Computed values

baddeleyite-type HfO2, complex formed by a Ca-on-Hf substitution and an interstitial F atom (Ca_Hf–F_i) by hybrid DFT (HSE06) (remark: Ca_Hf–F_i(-1) can rearrange into a lower defect; the host may rearrange around Ca_Hf–F_i(-1); Ca_Hf–F_i can rearrange into a lower defect) -> metastable transition level above valence band (-1/-2) 2.33 eV, metastable transition level below conduction band (-1/-2) 3.36 eV
(210) CoNbSi surface (Pnma, no. 62), top layer Si, then Nb by DFT (r2SCAN) -> surface energy 2.7 J/m2
(21-1) GdLa15O24 surface (C2, no. 5), top layer O, then 2 O and, on the other side, top layer 3 O, then 3 O and 6 O by DFT (r2SCAN) -> mean surface energy 0.76 J/m², filled surface states above valence top 0.39 eV, empty surface states below conduction bottom 0.34 eV, mean tensile surface stress averaged over directions 0.5 N/m
(110) BiAsO4 surface (I4_1/a, no. 88), top layer 2 O, then BiAs, from the bulk band edges by DFT (r2SCAN) -> ionization energy 7.5 eV
(100) γ-Zn8Au5 surface, top layer a half-occupied layer of Au, then 2 Zn by DFT (r2SCAN) -> outer atoms move out from slab middle (Au) -0.45 Å
bixbyite In2O3, complex formed by a Ga-on-In substitution and an In vacancy (GaIn–VIn) by hybrid DFT (HSE06) -> metastable transition level above valence band (-1/-2) 2.47 eV, metastable transition level below conduction band (-1/-2) 0.13 eV, metastable transition level above valence band (-2/-3) 1.98 eV, metastable transition level below conduction band (-2/-3) 0.62 eV
(100) Mn2ZnTe4 surface (Fd-3m, no. 227), top layer 2 Te, then 2 Mn by r2SCAN+rVV10 -> work function 5.2 eV
BeAs2 (C2/c, no. 15), Ge-on-As substitution (GeAs), Wyckoff position 8f (0.24, 0.31, 0.25), at the chemical potential limit most favorable to the defect by r2SCAN with HSE06 band edges -> formation energy with Fermi level in mid gap 0.75 eV
LiNbO3-type MgTiO3 (R3c), Cl on O's site by r2SCAN with HSE06 band edges (remark: further charges may be stable) -> unpaired electrons (charge +1) 0.00, unpaired electrons (charge 0) 1
zincblende GaAs, interstitial Sn (Sn_i) diffusion, net charge 0 by DFT (r2SCAN) (remark: The lowest form's or the saddle's largest moves, in the smaller cell and then in HSE06, add up to over 0.8 Å, so HSE06's value is less sure) -> migration barrier (in all three dimensions) 0.74 eV
Sr0.625Ca0.375V3O7 (Pnma, no. 62), random-alloy phase by r2SCAN+U -> mean nearest neighbour distances (Sr–O) 2.55 Å, mean nearest neighbour distances (Ca–O) 2.45 Å
La3TiBi5 (P63/mcm), dilute Mn solute by r2SCAN+rVV10 (remark: it replaces Ti; with a chemical potential of -0.76 eV for the replaced atom) -> heat of solution from its element 0.23 eV
MgCr3O9 (Cc), (11-2) surface, ending in O over O, half a plane of O and CrO, from the bulk band edges by r2SCAN+U -> ionization energy 7.3 eV
(001) PtBa3S2 surface (Immm, no. 71), top layer a half-occupied layer of BaPt, then BaS, from the bulk band edges by r2SCAN+rVV10 -> ionization energy 4.3 eV
(10-11) alpha-Al8Cr5 surface, top layer 2 Al, then 2 Al and Al by DFT (r2SCAN) -> work function 4.4 eV
B2 CoGa (Pm-3m), dilute Mn solute by DFT (r2SCAN) (remark: it replaces Ga; with a chemical potential of -0.38 eV for the replaced atom) -> heat of solution from its element -0.32 eV
Ta3B2 (P4/mbm), dilute Ag solute by DFT (r2SCAN) (remark: it replaces Ta) -> heat of solution at saturation 2.31 eV, change of volume -0.7 Å³ per solute atom
(001) SnMgSr surface (Pnma, no. 62), top layer Sr, then Sn by DFT (r2SCAN) -> surface energy 0.7 J/m2
(010) CoC4N2H4Cl2 surface (Cmmm, no. 65), top layer 2 H, then Cl by r2SCAN+rVV10 -> moment within spheres of topmost atoms (Co) 2.55 μB
(110) IrCa3SrO6 surface (C2, no. 5), top layer Sr, then O, from the bulk band edges by hybrid DFT (HSE06) -> ionization energy 3.7 eV
(10-1) WLu2O6 surface (P2/c, no. 13), top layer 2 O, then W by DFT (r2SCAN) -> filled surface states above valence top 0.97 eV, tensile surface stress averaged over directions -0.9 N/m
Sc6TeO12 (R-3, no. 148), interstitial H atom (H_i) by r2SCAN with HSE06 band edges -> transition level above valence band (+1/-1) 3.83 eV, transition level below conduction band (+1/-1) 1.58 eV
Au2O7Se2 (Pba2, no. 32), Cl-on-O substitution (ClO), 2a site (0, 0, 0.69), in equilibrium with the host's decomposition products by r2SCAN+rVV10 with HSE06 band edges -> formation energy with Fermi level in mid gap 1.02 eV
RhSbAs (P2_1/c, no. 14), Si-on-As substitution (SiAs), Δμ at the growth limit of lowest defect ΔH_f by r2SCAN with HSE06 band edges -> formation energy with Fermi level in mid gap 0.71 eV
(101) In5Ru4La9 surface (I4/mmm, no. 139), top layer La, then Ru and, on the other side, top layer La, then In and Ru by DFT (r2SCAN) -> mean surface energy 0.85 J/m², mean tensile surface stress averaged over directions 0.8 N/m
Y2Ba2O5 (C2/m, no. 12), interstitial O (O_i) by r2SCAN with HSE06 band edges (remark: further charges may be stable) -> emission width at 300 K (electron capture at charge -1) 0.78 eV
Ca3Si8P14 (P2_1/c, no. 14), small hole polaron by DFT (r2SCAN) (remark: no self-trapped carrier was found) -> trapping energy 0.00 eV
α-Ga4GeO8 (C2/m, no. 12), Mg-on-Ga substitution (MgGa), site multiplicity 4, Wyckoff letter i, coordinates 0.24, 0, 0.64 by r2SCAN with HSE06 band edges (remark: further charges may be stable) -> unpaired electrons (charge 0) 1, unpaired electrons (charge -1) 0.00
Co5Ta4As5 (I-4, no. 82), S-on-As substitution (SAs), Wyckoff position 2c at (0, 0.5, 0.25), growth conditions giving the defect its lowest formation energy by r2SCAN with HSE06 band edges -> formation energy with Fermi level at valence band top (charge +1) 0.01 eV, formation energy with Fermi level at valence band top (charge 0) 1.85 eV
alpha-Al2O3 (R-3c, no. 167), complex formed by a C-on-Al substitution and a Si-on-Al substitution (CAl–SiAl) by hybrid DFT (HSE06) (remark: shallow levels aren't counted) -> highest stable charge 3 e
Rb2ZrMo3O12 (C2/c), (110) surface, ending in O (out of RbMoO) over 2 O, RbMo (out of RbMoO) and RbO, from the bulk band edges by DFT (r2SCAN) -> electron affinity 4.0 eV
Ca3TeO6 (P2_1/c, no. 14), Sb-on-Te substitution (SbTe) by DD-RSH-CAM (remark: further charges may be stable) -> transition level above valence band (+1/0) 2.01 eV, transition level below conduction band (+1/0) 5.27 eV, transition level above valence band (0/-1) 2.16 eV, transition level below conduction band (0/-1) 5.12 eV